Simulation summary

NbPt3 [P6_3/mmc] by DFT-PBEsol → bulk elastic modulus 282 GPa
Sn3SiGe4 [Pmm2], at 6 GPa by DFT-PBEsol → density of electronic states g(E) within roughly 0.2 eV on either side of the Fermi level 0.068 states/eV per atom
Ga2AsBi [R3m], on the lattice of Ga2AsSb by DFT-r2SCAN → avg. NN distance r_NN 2.491 Å, ⟨d_NN⟩ (Bi site, 4-fold coordination) 2.637 Å
MgZnO2 [R3m], -4.5% [11-20] uniaxial strain by rigid-ion Morse (force field) → E(ε) − E(0) 8.095 meV/atom, uniaxial stress σ (positive in tension) -5.125 GPa